α-Al2O3 (space group R-3c), Cl on O's site next to La on Al's site by HSE => binding energy Eb for EF at the VBM (positive = bound) 0.11 eV, binding energy Eb for EF at midgap (positive = bound) 0.68 eV, binding energy Eb for neutral pair from neutral constituents (positive = bound) 0.68 eV
monoclinic RhAs₂O₆ (space group C2/m, #12) by r2SCAN shifted to the HSE06 gap => long-wavelength refractive-index anisotropy 0.078, birefringence at a wavelength of 589 nm 0.114
trigonal Li₆AgU₂N₆ (space group P3̄1c, #163) by r²SCAN => avg. Bader charge (Li) 0.86 e, avg. Bader charge (Ag) 0.37 e, avg. Bader charge (U) 2.39 e, avg. Bader charge (N) -1.72 e
monoclinic Pb₃BiV₃O₁₂ (space group Cc, #9), r2SCAN-optimized structure by G0W0@HSE06 => calculated direct band gap 4.50 eV
orthorhombic La₃RuAu (space group Pnma, #62), 197Au Mössbauer spectroscopy by r²SCAN => Au quadrupole splitting -2.50 mm/s, electric field gradient Vzz at Au -22.5 ×10²¹ V/m², Au quadrupolar asymmetry parameter ηQ 0.53
tetragonal Fe₂ZnAl₃ (space group P4/mmm, #123) by r2SCAN + SOC => orbital magnetic moment of iron with spins along c 0.040 μ_B, orbital moment μL of Fe for spins parallel to the a axis 0.042 μ_B
Cs2RbV3F12 (space group P-1) by r2SCAN + SOC => magnetocrystalline anisotropy energy per unit volume 0.15 MJ/m³, magnetocrystalline anisotropy (MCA) 0.093 meV per magnetic atom, anisotropy field Ba 1.6 T, κ (magnetic hardness) 1.89, BH_max limit 10 kJ/m³
P6₃mc PbI₂(0001) [4H polytype] covered by P4₂/mnm MgH₂(101) by r2SCAN+rVV10 with HSE06 band edges (remark: this method missed its lab check) => valence band step from the substrate to the film -0.11 eV, conduction band step from the substrate to the film 2.71 eV
tetragonal Ba₄AgAl (space group P4/mmm, #123) by r2SCAN+rVV10 => electric field gradient Vzz at Ag 1.95 ×10²¹ V/m², electric field gradient Vzz at Al -0.65 ×10²¹ V/m², size of the Al NMR quadrupolar coupling CQ 2.32 MHz, maximum aluminum nuclear quadrupole resonance (NQR) frequency 0.696 MHz
hexagonal Fe₃Ir (space group P6₃/mmc, #194) by r2SCAN + SOC => magnetocrystalline anisotropy (MCA) 1.0 meV per magnetic atom
monoclinic Ba₃SrIr (space group Cc, #9) by r2SCAN+rVV10 => size of the Ir NMR quadrupolar coupling CQ 126 MHz, maximum iridium nuclear quadrupole resonance (NQR) frequency 68.0 MHz
LiPu2N3 (space group Immm) by r²SCAN => VBM offset between the two spin channels 0.90 eV, width of the fully spin-polarized energy window above the CBM 1.05 eV
orthorhombic YAsTe (space group Pnma, #62) by HSE06 + SOC => conductivity-to-relaxation-time ratio (undoped, c direction, 300 K) 41 ×10¹⁸ per Ω m s, conductivity-to-relaxation-time ratio (undoped, c direction, 600 K) 44 ×10¹⁸ per Ω m s, conductivity-to-relaxation-time ratio (undoped, c direction, 900 K) 50 ×10¹⁸ per Ω m s
triclinic ZnInGaTeSe₃ (space group P1, #1) by r2SCAN+rVV10 => Zn RMS displacement per axis at 298 K 0.121 Å, In RMS displacement per axis at 298 K 0.112 Å, Ga RMS displacement per axis at 298 K 0.113 Å, Te RMS displacement per axis at 298 K 0.108 Å, Se RMS displacement per axis at 298 K 0.110 Å
rhombohedral BiFe₂InO₆ (space group R3, #146) by r2SCAN+U => u_rms,∥c(O, 298 K) 0.084 Å, O RMS displacement ⊥ c at 298 K 0.078 Å
trigonal BaBiSbO₆ (space group P3̄1c, #163), antisite bismuth on the barium sublattice, μi fixed by the host's decomposition phases by r2SCAN with HSE06 band edges (remark: further charges may be stable) => defect formation energy of the +1 charge state for EF at the valence band edge -0.63 eV
triclinic ZnC₆H₂O₄N₂·2H₂O (space group P1̄, #2), chlorine replacing oxygen, 2i, frac. coords. 0.44 0.29 0.13, atomic μ fixed by the host's decomposition phases by r2SCAN+rVV10 with HSE06 band edges (remark: further charges may be stable) => defect formation energy at mid-gap 0.43 eV
α-Ga₂O₃, aluminum replacing gallium, at the chemical potential limit most favorable to the defect by r2SCAN with HSE06 band edges => defect formation energy at mid-gap 0.11 eV
rhombohedral BiFeF₆ (space group R3̄, #148) by r2SCAN + SOC => m_orb(Fe) for M ∥ [−0.18 1 0.04] 0.012 μ_B, m_orb(Fe) for M ∥ [1 0.66 −0.15] 0.012 μ_B
I4̄2d ZnGeAs₂(100) covered by P4̄m2 InGaAs₂(001) [zincblende (100)], lattice match 3 by r2SCAN+rVV10 with dielectric-dependent hybrid r2SCAN band edges (remark: not checked against measurements) => valence band step from the substrate to the film -0.05 eV, conduction band step from the substrate to the film -0.44 eV
monoclinic Sr₂FeGeN (space group P2₁/m, #11) by r2SCAN + SOC => magnetocrystalline anisotropy energy per unit volume 0.30 MJ/m³, magnetocrystalline anisotropy (MCA) 0.22 meV per magnetic atom
monoclinic Ta₂O₃(TeO₃)₂ (space group P2₁/c, #14), antisite tantalum on the tellurium sublattice, 4e site, x = 0.46, y = 0.06, z = 0.83, in the growth limit that most favours the defect by r2SCAN with HSE06 band edges => defect formation energy of the +1 charge state for EF at the valence band edge -0.57 eV
La3Au2Ga9 (space group Immm) by r²SCAN => electric field gradient Vzz at Au 1.16 ×10²¹ V/m², Au quadrupolar asymmetry parameter ηQ 0.21, size of the Au NMR quadrupolar coupling CQ 15.4 MHz, maximum gold nuclear quadrupole resonance (NQR) frequency 7.74 MHz
hexagonal Ba₃(BO₃)As (space group P6₃/mmc, #194), selenium replacing arsenic, at the chemical potential limit most favorable to the defect by r2SCAN with HSE06 band edges (remark: further charges may be stable) => defect formation energy at mid-gap -0.18 eV
tetragonal Ba₂AgSbO₆ (space group I4/m, #87), p-type conduction by HSE06 + SOC => Seebeck coefficient (1e+18 cm⁻³ doping, 300 K) 708 uV/K, Seebeck coefficient (1e+19 cm⁻³ doping, 300 K) 510 uV/K, Seebeck coefficient (1e+20 cm⁻³ doping, 300 K) 320 uV/K, Seebeck coefficient (1e+21 cm⁻³ doping, 300 K) 165 uV/K
triclinic PdAuAl (space group P1̄, #2) by r²SCAN => size of the Au NMR quadrupolar coupling CQ 157 MHz, maximum gold nuclear quadrupole resonance (NQR) frequency 85.1 MHz
cubic V₆CoAu (space group Pm3̄, #200), 197Au Mössbauer spectroscopy by r²SCAN => Au quadrupole splitting 0.00 mm/s, electric field gradient Vzz at Au -0.031 ×10²¹ V/m², Au quadrupolar asymmetry parameter ηQ 0.00
tetragonal Ru₂IrGa₄ (space group I4/mmm, #139) by r²SCAN => size of the Ir NMR quadrupolar coupling CQ 327 MHz, maximum iridium nuclear quadrupole resonance (NQR) frequency 163 MHz
trigonal Na₂OsCdH₆ (space group P3̄m1, #164) by r²SCAN => size of the Os NMR quadrupolar coupling CQ 414 MHz, maximum osmium nuclear quadrupole resonance (NQR) frequency 207 MHz
orthorhombic SrIrIn₂Ga₂ (space group Pmma, #51) by r²SCAN => electric field gradient Vzz at Ir 3.34 ×10²¹ V/m², Ir quadrupolar asymmetry parameter ηQ 0.00
AgAuTe (space group C2/m), 197Au Mössbauer spectrum by r2SCAN+rVV10 => Au quadrupole splitting -3.48 mm/s, electric field gradient Vzz at Au -32.3 ×10²¹ V/m², Au quadrupolar asymmetry parameter ηQ 0.30
monoclinic NaAuTe₂ (space group P2₁/c, #14) by r2SCAN+rVV10 => size of the Au NMR quadrupolar coupling CQ 338 MHz, maximum gold nuclear quadrupole resonance (NQR) frequency 170 MHz